{"formula": "an adlayer of atomic Br on Al-terminated Al3Ta(110)", "case": "1.4 nm² cell", "xc": "optB88-vdW//rev-vdW-DF2", "remark": "not checked against measurements; lies above a mixture of thinner and denser layers in rev-vdW-DF2", "average formation energy per adsorbate with respect to Br₂ gas, 5.7 adsorbates/nm² [eV]": -1.95}
{"formula": "an adlayer of atomic Ta on Si-terminated TaSi2(10-12)", "case": "1.53 nm² cell", "xc": "rev-vdW-DF2", "remark": "not checked against measurements; the surface itself rearranges; may be far too high, as forms that rebuild the surface were set aside", "E_f per adsorbate at 17.0 nm⁻² (average, referenced to bulk Ta) [eV]": 0.35, "E_f per adsorbate at 17.7 nm⁻² (average, referenced to bulk Ta) [eV]": 0.37}
{"formula": "adlayer of dmap on Ni-terminated δ-Ni2Si(100) (axes b < a < c)", "case": "1.05 nm² cell, dmap: 1-dimethylamino-2-propoxide", "xc": "r²SCAN+rVV10//rev-vdW-DF2", "remark": "not checked against measurements; a forced packing, past saturation", "E_form per adsorbate (average), coverage 4.8 nm⁻², gas-phase references CH₄, H₂O, NH₃ and H₂ [eV]": 4.56}
{"formula": "adlayer of atomic N on N-terminated ε-TaN(10-11)", "case": "periodic surface cell of 1.12 square nanometres", "xc": "optB88-vdW//rev-vdW-DF2", "remark": "not checked against measurements; lies above a mixture of thinner and denser layers in rev-vdW-DF2", "average formation energy per adsorbate with respect to N₂ gas, 5.4 adsorbates/nm² [eV]": -0.81}
{"formula": "IrAl(110) with a mixed Al/Ir surface termination, covered by an acac adlayer", "case": "1.79 nm² cell, acac: acetylacetonate", "xc": "rev-vdW-DF2", "remark": "not checked against measurements", "mean energy of formation per adspecies at a surface density of 0.6 nm⁻², relative to CH₄(g), H₂O(g) and H₂(g) [eV]": 3.84, "mean energy of formation per adspecies at a surface density of 1.1 nm⁻², relative to CH₄(g), H₂O(g) and H₂(g) [eV]": 3.79, "mean energy of formation per adspecies at a surface density of 1.7 nm⁻², relative to CH₄(g), H₂O(g) and H₂(g) [eV]": 3.89, "mean energy of formation per adspecies at a surface density of 2.2 nm⁻², relative to CH₄(g), H₂O(g) and H₂(g) [eV]": 3.94, "mean energy of formation per adspecies at a surface density of 2.8 nm⁻², relative to CH₄(g), H₂O(g) and H₂(g) [eV]": 4.03, "mean energy of formation per adspecies at a surface density of 3.4 nm⁻², relative to CH₄(g), H₂O(g) and H₂(g) [eV]": 4.38}
{"formula": "overlayer of CH₂CHCH₂ on Si-terminated NiSi₂(111)", "case": "periodic surface cell of 1.15 square nanometres", "xc": "rev-vdW-DF2", "remark": "not checked against measurements", "adlayer formation energy per adsorbate at 0.9/nm², with gaseous CH₄ and H₂ as reference states [eV]": 2.26, "adlayer formation energy per adsorbate at 1.7/nm², with gaseous CH₄ and H₂ as reference states [eV]": 2.32, "adlayer formation energy per adsorbate at 7.8/nm², with gaseous CH₄ and H₂ as reference states [eV]": 2.90}
{"formula": "an adlayer of CH on Mo(321)", "case": "1.11 nm² cell", "xc": "r²SCAN+rVV10//rev-vdW-DF2", "adlayer formation energy per adsorbate at 0.9/nm², with gaseous CH₄ and H₂ as reference states [eV]": 0.45, "adlayer formation energy per adsorbate at 3.6/nm², with gaseous CH₄ and H₂ as reference states [eV]": 0.37, "adlayer formation energy per adsorbate at 5.4/nm², with gaseous CH₄ and H₂ as reference states [eV]": 0.36, "adlayer formation energy per adsorbate at 7.2/nm², with gaseous CH₄ and H₂ as reference states [eV]": 0.44}
{"formula": "aluminum adlayer on RuAl(110) with mixed Al/Ru termination", "case": "periodic surface cell of 1.01 square nanometres", "xc": "r²SCAN+rVV10//rev-vdW-DF2", "remark": "not checked against measurements; the slab's lower magnetic state isn't used", "E_f per adsorbate at 11.8 nm⁻² (average, referenced to bulk Al) [eV]": -0.83, "E_f per adsorbate at 15.8 nm⁻² (average, referenced to bulk Al) [eV]": -0.66}